Calculated properties

## CeNi4Cd (F-43m), +1.5% uniaxial strain along [001]
PET-OMat-S (machine-learned potential) results
E(ε) − E(0): 1.065 meV atom⁻¹
uniaxial stress (+ tensile, − compressive): 1.541 GPa

## VWN2 (No. 156), applied [1-100]–[11-20] shear of +5.4%
PET-OMat-S (machine-learned potential) results
E(ε) − E(0): 5.122 meV atom⁻¹
τ_shear: 2.849 GPa

## Pt2CoFe9 (No. 10), applied [001]–[010] shear of +1.2%
PET-OMat-S (machine-learned potential) results
E(ε) − E(0): 0.505 meV atom⁻¹
τ_shear: 1.062 GPa

## Al10CuPt4 (No. 139), uniaxial strain ε = +2.4% along [110]
EAM (force field) results
E(ε) − E(0): 0.775 meV atom⁻¹
uniaxial stress (+ tensile, − compressive): 0.470 GPa

## ordered Ba0.5Sr0.5TiO3 (No. 38), applied [010]–[001] shear of +1.2%
rigid-ion Morse (force field) results
remark: doubtful
E(ε) − E(0): 0.298 meV atom⁻¹
τ_shear: 0.646 GPa

## Sn2GeSe3 (P-3m1), +3% shear strain between [11-20] and [0001]
PBE results
E(ε) − E(0): 3.454 meV atom⁻¹
τ_shear: 1.416 GPa

## InAlO3 (Cm), -2.25% uniaxial strain along [001], other dimensions held
PBE results
E(ε) − E(0): 5.655 meV atom⁻¹
uniaxial stress (+ tensile, − compressive): -6.702 GPa

## ordered Ga0.5Al0.5Te, two-dimensional (2D) nanosheet, biaxial strain ε∥ = +1.6%
PBEsol results
E(ε) − E(0): 3.982 meV atom⁻¹
mean in-plane 2D stress (positive = tensile): 1.163 N/m

## BiSbTe3 (No. 160), under biaxial strain of -0.75% in the (0001) plane
CHGNet 0.3.0+D3(BJ) (machine-learned potential) results
E(ε) − E(0): 0.210 meV atom⁻¹
average in-plane stress (tensile positive): -0.131 GPa

## Zn3GeO4 (No. 160), under biaxial strain of +0.5% in the (0001) plane
r2SCAN+rVV10 results
E(ε) − E(0): 0.420 meV atom⁻¹
average in-plane stress (tensile positive): 1.235 GPa

## ordered Zr0.5Ti0.5Se2 (No. 10), under biaxial strain of -0.75% in the (100) plane
r2SCAN+D3(BJ) results
E(ε) − E(0): 1.354 meV atom⁻¹
average in-plane stress (tensile positive): -1.059 GPa

## Hf2PbBaO6 (No. 123), under biaxial strain of -0.8% in the (001) plane
PET-OMAD-S (machine-learned potential) results
E(ε) − E(0): 2.170 meV atom⁻¹
average in-plane stress (tensile positive): -3.134 GPa

## NiCoSi4 (No. 123), under biaxial strain of -1.5% in the (001) plane
PBEsol results
remark: doubtful
E(ε) − E(0): 4.023 meV atom⁻¹

## ordered ZnS0.5Te0.5 (No. 115), ε_biax = -2.25% in the (110) plane, all other strains zero
Stillinger-Weber (force field) results
E(ε) − E(0): 15.14 meV atom⁻¹
average in-plane stress (tensile positive): -4.665 GPa

## Ge2PbC3, two-dimensional (2D) nanosheet, biaxial strain ε∥ = +4.8%
PET-MAD-S 1.6 (machine-learned potential) results
E(ε) − E(0): 58.82 meV atom⁻¹
mean in-plane 2D stress (positive = tensile): 13.63 N/m

## ordered GeZr0.5Ti0.5O4 (No. 3), under biaxial strain of -1.5% in the (001) plane
rigid-ion Morse (force field) results
E(ε) − E(0): 5.695 meV atom⁻¹
average in-plane stress (tensile positive): -5.277 GPa

## PtScMgSi (No. 186), uniaxial strain ε = -1.5% along [1-100]
PET-MAD-S 1.6 (machine-learned potential) results
E(ε) − E(0): 1.916 meV atom⁻¹
uniaxial stress (+ tensile, − compressive): -2.357 GPa

## SnIn3Ag3Sb (No. 6), under biaxial strain of -1.2% in the (010) plane
PET-OMAD-S (machine-learned potential) results
E(ε) − E(0): 1.127 meV atom⁻¹
average in-plane stress (tensile positive): -0.633 GPa

## AuCuSn2 (P-3m1), +3% uniaxial strain along [0001], other dimensions held
PBEsol results
remark: doubtful
E(ε) − E(0): 8.842 meV atom⁻¹

## TaTiV2O8 (Cm), -3% biaxial strain in the (001) plane
PBEsol results
remark: doubtful
E(ε) − E(0): 25.55 meV atom⁻¹

## Al2PCl2Br (P2/m), +4.5% shear strain between [001] and [010]
PBE+D3(BJ) results
E(ε) − E(0): 1.463 meV atom⁻¹

## GaSc3O6 (No. 146), uniaxial strain ε = +3.6% along [1-100]
MACE-MPA-0 (machine-learned potential) results
E(ε) − E(0): 8.801 meV atom⁻¹
uniaxial stress (+ tensile, − compressive): 6.678 GPa

## MoC (P3m1), -1.5% biaxial strain in the (0001) plane
PET-OMat-S (machine-learned potential) results
E(ε) − E(0): 10.07 meV atom⁻¹
average in-plane stress (tensile positive): -9.159 GPa

## rutile titanium dioxide, under biaxial strain of -1.2% in the (110) plane
PET-OMat-S (machine-learned potential) results
E(ε) − E(0): 5.618 meV atom⁻¹
average in-plane stress (tensile positive): -7.169 GPa